First-principles data

Crystal  Symmetry  Method  Result
Pd-Sn-Pb compound Pd2Sn3Pb  Pn-3m, no. 224  LDA  theoretical band-gap energy 0.00 eV
ZnLuAlSeTe3  P1, no. 1  PBEsol  volume per atom 31.2 Å^3/atom
Rb4ZrTiP4 (rubidium zirconium titanium phosphide)  I222, no. 23  HSE06  Debye temperature (elastic) 183.8 K
CuOF  Pna21  PBEsol+SOC  net magnetization 0.04 μ_B/atom
BeAu2SiTe4  I-42m  mBEEF  volume per atom 27.0 Å^3/atom
Y5ZrZn6  Immm  r2SCAN  D_calc 5.898 g cm⁻³; average distance from each atom to its closest neighbor 2.963 angstrom; lattice parameter a 4.985 angstrom; unit-cell edge length b 6.995 angstrom; c 14.99 angstrom; average Zr-site bond length (8 nearest neighbors) 2.911 angstrom
Fe-Co-Cd compound FeCoCd  P3m1, no. 156  PET-OMat-S (machine-learned potential)  wavenumber of the lowest-lying optical phonon at the Brillouin zone centre (negative if imaginary) 77.74 1/cm
ZnAl4As4S  R3m, no. 160  PBEsol  volume per atom 22.2 Å^3/atom